DFT results

PBEsol gives S substituting for N in V3PdN [R-3m] (1 in 7) a DOS within ~0.4 eV of EF of 1.007 states/eV per atom.